First-principles data

grain-boundary P in bcc Mo, S3 (111)[1-10] symmetric tilt boundary, most stable interstitial site, solute coverage of 1 atom per 0.69 nm² / DFT (r2SCAN) (remark: this method missed its lab check) / segregation energy ΔE_seg from a bulk Mo substitutional site (negative if bound): -1.83 eV